Compound & Symmetry & Case & Theory & Remark & Result \\
\hline
NbS$_{3}$ & P2$_{1}$/c, monoclinic & P substitutional on S (PS), 4e site (0.13, 0.07, 0.92) & r²SCAN+rVV10 with HSE06 band edges & - & number of unpaired electrons in the +1 charge state 0.00; number of unpaired electrons in the 0 charge state 1; number of unpaired electrons in the -1 charge state 0.00 \\
WMoSe$_{4}$ & Cmm2, orthorhombic & Mo vacancy (VMo) & r²SCAN+rVV10 with HSE06 band edges & further charges may be stable & number of unpaired electrons in the 0 charge state 0.00; number of unpaired electrons in the -1 charge state 1 \\
LiCuO & I4/mmm & interstitial H & r²SCAN with HSE06 band edges & - & number of unpaired electrons in the +1 charge state 0.00; number of unpaired electrons in the 0 charge state 1; number of unpaired electrons in the -1 charge state 0.00 \\
CaB$_{4}$S$_{7}$ & Pmn2$_{1}$, orthorhombic & F substitutional on S (FS), site multiplicity 4, Wyckoff letter b, coordinates 0.12, 0.33, 0.47 & r²SCAN with HSE06 band edges & - & number of unpaired electrons in the +1 charge state 0.00; number of unpaired electrons in the 0 charge state 1; number of unpaired electrons in the -1 charge state 0.00 \\
Ba$_{4}$Nb$_{2}$TeO$_{12}$ & R3m, rhombohedral & O vacancy (VO), site multiplicity 9, Wyckoff letter b, coordinates 0.17, 0.83, 0.5 & r²SCAN with HSE06 band edges & further charges may be stable & number of unpaired electrons in the +2 charge state 0.00; number of unpaired electrons in the +1 charge state 1 \\
wurtzite BeTe & - & F substitutional on Te (FTe) & r²SCAN with HSE06 band edges & - & number of unpaired electrons in the +1 charge state 0.00; number of unpaired electrons in the 0 charge state 1; number of unpaired electrons in the -1 charge state 0.00 \\
Zr5Ti7O24 & Pc & Ti vacancy, site 2a at 0.35 0.08 0.75 & r²SCAN with HSE06 band edges & - & number of unpaired electrons in the +4 charge state 0.00; number of unpaired electrons in the +3 charge state 1; number of unpaired electrons in the +2 charge state 0.00; number of unpaired electrons in the +1 charge state 1; number of unpaired electrons in the 0 charge state 0.00; number of unpaired electrons in the -4 charge state 0.00 \\
GeSeS & P21/c & S on Ge's site & r²SCAN+rVV10 with HSE06 band edges & further charges may be stable & number of unpaired electrons in the +2 charge state 0.00; number of unpaired electrons in the +1 charge state 1; number of unpaired electrons in the 0 charge state 0.00 \\
BaSb$_{2}$B$_{2}$O$_{7}$ & R32, rhombohedral & Sb antisite on the Ba site (SbBa) & r²SCAN with HSE06 band edges & further charges may be stable & number of unpaired electrons in the +1 charge state 0.00; number of unpaired electrons in the 0 charge state 1 \\
Mg2ZnSeS2 & Cmc21 & Al on Mg's site & r²SCAN with HSE06 band edges & further charges may be stable & number of unpaired electrons in the +1 charge state 0.00; number of unpaired electrons in the 0 charge state 1 \\
MgSb2O4 & P42/mbc & interstitial Sb & r²SCAN with HSE06 band edges & further charges may be stable & number of unpaired electrons in the +3 charge state 0.00; number of unpaired electrons in the +2 charge state 1; number of unpaired electrons in the +1 charge state 0.00; number of unpaired electrons in the 0 charge state 1; number of unpaired electrons in the -1 charge state 0.00 \\
CaSn2F6 & P-1 & Li on Ca's site & r²SCAN+rVV10 with HSE06 band edges & - & number of unpaired electrons in the +1 charge state 0.00; number of unpaired electrons in the 0 charge state 1; number of unpaired electrons in the -1 charge state 0.00 \\